1. Al6TeO12(10-1) surface (space group No. 12): DFT (r2SCAN) surface energy σ 1.56 J m⁻²
2. Na4Sr(CN2)3 (space group No. 229): DFT (r2SCAN) magnetic moment per atom 0.00 Bohr magnetons per atom